Compound  Symmetry  System  Method  Remark  Result
amorphous InGaZnO4  -  O atom (of a hydroxyl; neighbours Zn at 1.93 Å (which has 4 O), In at 2.13 Å (6 O), Zn at 2.17 Å (5 O); H at 0.979 Å; 0.98 Å from the defect) at interstitial H (charge +1; as a hydroxyl; nearest metals Zn at 2.2 Å, Zn at 2.4 Å, In at 2.5 Å, Ga at 2.7 Å and Ga at 2.8 Å)  r2SCAN with half a core hole  such values missed their lab check; a learned potential made the glass  O K-edge absorption onset shift relative to the same atom without the defect 1.55 eV; shift of the intensity-weighted mean energy of the O K-edge absorption vs. the same atom with the defect absent 1.27 eV
beta-silicon nitride  -  arsenic atom occupying a silicon lattice site, charge -2, spin 1/2, about C1 symmetry, nucleus: Si with 4 N at 1.71 to 1.77 Å, 3.11 Å from the atom with the most spin  PBEsol on HSE06 geometries  this charge is never the stable one; the isotropic part lacks core polarization  ²⁹Si isotropic hyperfine coupling constant -18.3 MHz; axial component b of the ²⁹Si hyperfine tensor (A∥ = a + 2b) -1.05 MHz
the intermediate in the aqueous cleavage of the Si-H bond of Si-H at a corner of a ten-atom cage cut from silicon and capped with H, as on a (111) face (a cluster model of silicon) by HF2⁻  -  3 further explicit waters, etchant at 1 mol/L, associative path; at this point: adduct  ωB97M-V/SMD//B3LYP-D4  -  Wiberg bond order between the central Si and the leaving H 0.90; IAO-derived charge of the silicon center 0.38 e; q_IAO(leaving H) -0.14 e; Wiberg bond index of the newly formed Si–F bond 0.27
amorphous Ga2O3  -  O atom (bonded to 3 Ga; 2.59 Å from the defect) at interstitial H (charge -1; as H on metal; nearest metals Ga at 1.5 Å, Ga at 1.9 Å, Ga at 2.9 Å, Ga at 3.2 Å and Ga at 3.3 Å)  LAK on r2SCAN geometries  such values missed their lab check; a learned potential made the glass; usually not the lowest form at this charge  ¹⁷O quadrupole coupling constant (C_Q) 4.97 MHz
Si(100)-(2×1), with one F on each dimer atom  -  etch step (*Si)2(*SiF)Si• + SF6(g) → (*Si)2(*SiF)SiF + SF5(g) (the dangling bond taking F from SF6), 1.18 nm² cell  HSE06-D3(BJ)//r2SCAN+rVV10 with a ωB97M-V cluster correction  r2SCAN+rVV10 missed its lab check on barriers; its electronic state is in doubt; semilocal DFT tends to lower or remove radicals' barriers  reverse activation barrier relative to the adsorbed products 2.12 eV
gaseous MoCpCl(CO)2  -  name: dicarbonylchloro(cyclopentadienyl)molybdenum  ωB97X-D3(BJ)  a ground state's spin is unsure  Cl–Mo–Cg angle (Cg = Cp ring centroid) 126 degrees
Cl* on clean ZrN(100)  -  at an adsorbate coverage of 0.73 per square nanometre  vdW-DF2  the same calculation in r2SCAN+rVV10 missed its lab check  adsorption energy E_ads (negative = exothermic) -4.52 eV; adsorption energy referenced to half a gas-phase Cl2 molecule -3.38 eV
the gas-phase reaction AsH2(SH) → AsH + H2S  -  -  ωB97M(2)//PBE0-D3(BJ)  not checked against measurements  reaction enthalpy ΔHr at T = 298 K 166.2 kJ mol⁻¹
one H2 molecule + free-standing holey graphene (six-atom ring vacancy, 6 rim atoms each decorated with a single H)  -  at the TS for diffusion through the layer  r2SCAN+rVV10  -  center-of-mass height h_COM measured from the sheet midplane 0.00 Å; lateral distance of the center of mass from the defect center 0.00 Å; acute angle between the molecule's axis and the sheet's normal 27 degrees; net molecular charge (Bader) 0.02 e; shortest distance from the molecule's H to the sheet's H 1.86 Å; H-H bond length in the molecule 0.738 Å
SiH2(NHtBu)2 adsorbed on hydroxylated monoclinic HfO2(-111), with 2.3 terminal OH and 2.3 bridging OH per nm²  -  intact molecule, surface coverage 0.76 nm^-2  ωB97M-V//r2SCAN+rVV10  not checked against measurements  adsorption energy E_ads (negative = exothermic) -1.81 eV
hexagonal SiC (silicon carbide)  P63mc, no. 186  4H, tensile loading ∥ [10-10], uniaxial stress state  r2SCAN  -  true axial stress σt under 15% tensile strain 52.3 GPa; true axial stress σt under 17.5% tensile strain 53.5 GPa; true axial stress σt under 18.8% tensile strain 53.0 GPa; true axial stress σt under 20% tensile strain 50.8 GPa
gaseous MnCl  -  name: manganese monochloride  PBE0-D3(BJ)//ωB97X-D3(BJ)  the quintet is spin-contaminated, so the true gap may differ much  relative electronic energy of the quintet state (septet = 0) 0.66 eV
HNMe2 adsorbed on Mo(110), with half a layer of O in threefold hollows (2×1)  -  intact molecule, surface coverage 0.89 nm^-2  vdW-DF2  -  closest bonding distance of adsorbate N to surface Mo 2.49 Å
the gas-phase ion-pair formation e⁻ + HfMe(OMe) → Hf(OMe)⁺ + CH3⁻ + e⁻  -  -  B2GP-PLYP-D3(BJ)//ωB97X-D3(BJ)  not checked against measurements  thermochemical threshold Eth(0 K) 9.00 eV
polar orthorhombic ZrO2 (space group Pca2_1) with 3.12% of the cations replaced by Y and 3.12% by Nb  -  cell and ions relaxed to zero stress, single Zr30YNbO64 SQS cell, single-domain state, 1 along the long axis, 3 along P measured from the fluorite phase  HSE06  not checked against measurements  33 component of the piezoelectric stress tensor e -1.47 C/m2; 31 component of the piezoelectric stress tensor e -2.25 C/m2; 32 component of the piezoelectric stress tensor e -1.86 C/m2; 15 component of the piezoelectric stress tensor e -0.35 C/m2; 24 component of the piezoelectric stress tensor e 0.67 C/m2
tetragonal (P42/nmc) ZrO2 with Gd on 12.5% of the cation sites and compensating vacancies on 3.12% of the O sites  -  clamped to the polar phase's (001) plane at 0% biaxial strain, in its own lowest orientation, one quasi-random Zr28Gd4O62 cell  r2SCAN  not checked against measurements; the tetragonal cell is distorted, and is tetragonal only on average  smallest pseudocubic lattice constant 5.122 Å; bpc (apc ≤ bpc ≤ cpc) 5.153 Å; largest pseudocubic lattice parameter 5.309 Å